DFT results

α-cristobalite SiO2(101) with 4.9 single silanols per nm², gain peak (mostly the C-H stretch of CH bonded to two C and Hf; the lower in wavenumber of 2 such) in the infrared difference spectrum (after less before, reacting groups only, field normal to the surface, 20 cm-1 line width) of the step O-H* + HfCp2Cl2 → O-Hf(C5H5)2Cl* + HCl, 1.6 nm² cell by r2SCAN+rVV10 (remark: such values missed their lab check in r2SCAN+rVV10; the product may have lower forms) → ω$_{harm}$ 3209 1/cm